crystal  space group  case  functional  remark  formation enthalpy [eV]
ordered SnSe$_{0.25}$Te$_{0.75}$  No. 13  neutral Te vacancy ($\mathrm{V_{Te}}$) (site 3 of 3), 32-atom cell, μ$_{i}$ = μ$_{i}$(pure element)  HSE  doubtful: it includes the strain energy of another functional's geometry  1.8
TaRu5Al4  P-1  neutral Ru vacancy (next to 6 Al, 6 Ru and 2 Ta), 30-atom cell, from the pure elements  HSE  doubtful: it includes the strain energy of another functional's geometry  2.6
TiTa$_{3}$V$_{8}$  No. 156  neutral vanadium vacancy ($\mathrm{Vac_{V}}$) (site 2 of 4), 36-atom cell, μ$_{i}$ = μ$_{i}$(pure element)  PET-OMat-S (machine-learned potential)  -  2.3
Sr$_{2}$Pt$_{3}$PdSi$_{4}$  No. 115  neutral Si vacancy ($\mathrm{V_{Si}}$) (site 1 of 3), 30-atom cell, μ$_{i}$ = μ$_{i}$(pure element)  PET-OMat-S (machine-learned potential)  -  1.2
NbCoNiAl  F-43m  neutral Nb vacancy, 32-atom cell, from the pure elements  r²SCAN  doubtful  2.1
LiTlSSe  No. 24  neutral S antisite on the Se site ($\mathrm{S_{Se}}$), 32-atom cell, μ$_{i}$ = μ$_{i}$(pure element)  PET-OMAD-S (machine-learned potential)  -  -0.1
Zr$_{8}$Ge$_{2}$C$_{3}$N$_{3}$  No. 164  neutral C antisite on the N site ($\mathrm{C_{N}}$) (site 2 of 2), 48-atom cell, μ$_{i}$ = μ$_{i}$(pure element)  r²SCAN  -  1.2
Zr$_{5}$TaC$_{2}$N$_{4}$  No. 187  neutral C vacancy ($\mathrm{V_{C}}$), 48-atom cell, μ$_{i}$ = μ$_{i}$(pure element)  r2SCAN+D3(BJ)  -  1.7
ordered Cd$_{0.5}$Hg$_{0.5}$S$_{0.5}$Se$_{0.5}$  No. 31  neutral Hg antisite on the Cd site ($\mathrm{Hg_{Cd}}$), 32-atom cell, μ$_{i}$ = μ$_{i}$(pure element)  BLYP  doubtful: it includes the strain energy of another functional's geometry  0.7
Ca$_{5}$Bi$_{3}$O$_{12}$  No. 189  neutral Bi vacancy ($\mathrm{V_{Bi}}$), 40-atom cell, μ$_{i}$ = μ$_{i}$(pure element)  GGA-PBEsol  doubtful: the cell isn't fully relaxed  6.8
VNi$_{2}$Si$_{3}$  No. 160  neutral Ni vacancy ($\mathrm{Vac_{Ni}}$) (next to 5 Si and 3 V), 24-atom cell, μ$_{i}$ = μ$_{i}$(pure element)  rev-vdW-DF2  doubtful: it includes the strain energy of another functional's geometry  1.4
Ca2IrB  R3m  neutral Ir vacancy, 28-atom cell, from the pure elements  WC  doubtful: it includes the strain energy of another functional's geometry  2.3
Nb2CSSe  -  neutral Se vacancy in a sheet, 35-atom cell, from the pure elements  HSE  doubtful: it includes the strain energy of another functional's geometry  1.6
In$_{2}$GaBP$_{4}$  No. 6  neutral Ga antisite on the In site ($\mathrm{Ga_{In}}$) (site 1 of 2), 32-atom cell, μ$_{i}$ = μ$_{i}$(pure element)  MS1  doubtful: it includes the strain energy of another functional's geometry  -0.7
ordered Si$_{0.5}$Ge$_{0.3125}$Sn$_{0.1875}$  No. 1  neutral Ge vacancy ($\mathrm{V_{Ge}}$) (site 2 of 5), 32-atom cell, μ$_{i}$ = μ$_{i}$(pure element)  BEEF-vdW  doubtful: it includes the strain energy of another functional's geometry  2.0
Sr2Pd4GeAs3  P-4m2  neutral Pd vacancy (site 1 of 3), 30-atom cell, from the pure elements  BEEF-vdW  doubtful: it includes the strain energy of another functional's geometry  1.0
Ag$_{2}$Ga$_{3}$Al$_{6}$  No. 166  neutral Ga antisite on the Ag site ($\mathrm{Ga_{Ag}}$), 44-atom cell, μ$_{i}$ = μ$_{i}$(pure element)  PET-OMat-S (machine-learned potential)  -  0.5
MnK$_3$H$_5$  I4/mcm  neutral hydrogen monovacancy (VH) (1-fold site), 36-atom cell, from the pure elements  r²SCAN  not the ground state  1.3
BaAg$_{10}$Zn$_{2}$  No. 2  neutral H interstitial defect ($\mathrm{H_{i}}$), 26-atom cell, μ$_{i}$ = μ$_{i}$(pure element)  r2SCAN+SOC  doubtful: it includes the strain energy of another functional's geometry  0.2
TaW$_{3}$Mo$_{2}$N$_{6}$  No. 8  neutral Ta antisite on the W site ($\mathrm{Ta_{W}}$) (site 3 of 3), 36-atom cell, μ$_{i}$ = μ$_{i}$(pure element)  r²SCAN  -  -2.4
MoMn$_{2}$Co  No. 225  neutral Mo vacancy ($\mathrm{V_{Mo}}$), 32-atom cell, μ$_{i}$ = μ$_{i}$(pure element)  BEEF-vdW  doubtful: it includes the strain energy of another functional's geometry  1.4
Hf$_{2}$TiInN  No. 123  neutral Ti antisite on the In site ($\mathrm{Ti_{In}}$), 30-atom cell, μ$_{i}$ = μ$_{i}$(pure element)  r²SCAN  -  -0.1
TiTaIr2Co4  Pmm2  neutral Co vacancy (site 2 of 4), 32-atom cell, from the pure elements  GGA-PBEsol  -  2.4
Rb$_{2}$KPdF$_{6}$  No. 87  neutral F vacancy ($\mathrm{V_{F}}$) (2-fold site), 30-atom cell, μ$_{i}$ = μ$_{i}$(pure element)  r2SCAN+rVV10  -  2.9
Mg2NiAl3  P63/mmc  neutral Mg vacancy, 36-atom cell, from the pure elements  r²SCAN  -  1.4
LaYAuSi$_{3}$  No. 69  neutral Si interstitial ($\mathrm{Si_{i}}$), 24-atom cell, μ$_{i}$ = μ$_{i}$(pure element)  DFT-LDA  doubtful: it includes the strain energy of another functional's geometry  1.7
ordered Cd$_{0.4}$Zn$_{0.6}$S$_{0.6}$Se$_{0.4}$  No. 8  neutral S vacancy ($\mathrm{V_{S}}$) (next to 1 Cd and 3 Zn), 30-atom cell, μ$_{i}$ = μ$_{i}$(pure element)  r²SCAN  -  3.5
LaTeO$_{4}$F  No. 12  neutral Te vacancy ($\mathrm{V_{Te}}$), 28-atom cell, μ$_{i}$ = μ$_{i}$(pure element)  r²SCAN  -  6.0
Mg$_{3}$GaAlN$_{4}$  No. 9  neutral Mg vacancy ($\mathrm{V_{Mg}}$) (site 3 of 3), 36-atom cell, μ$_{i}$ = μ$_{i}$(pure element)  HSE  doubtful: it includes the strain energy of another functional's geometry  4.7
MgY$_{3}$Pd$_{2}$CuAl$_{2}$  No. 38  neutral Y vacancy ($\mathrm{V_{Y}}$) (site 2 of 2), 36-atom cell, μ$_{i}$ = μ$_{i}$(pure element)  r²SCAN  -  3.2
MoRu$_{7}$Co$_{2}$  No. 8  neutral Ru vacancy ($\mathrm{V_{Ru}}$) (site 7 of 7), 30-atom cell, μ$_{i}$ = μ$_{i}$(pure element)  GGA-PBEsol  -  2.5
HfPdSi  Pnma  neutral Hf-on-Pd antisite, 24-atom cell, from the pure elements  HSE  doubtful: it includes the strain energy of another functional's geometry  2.3